formula & symmetry & functional & remark & E_mix (ref. In4Ga2P3Sb3 and In4Ga2As3Sb3, both C2) [meV atom⁻¹] \\
\hline
In4Ga2AsP2Sb3 & P1 & rSCAN & doubtful: it includes the strain energy of another functional's geometry & -0.393 \\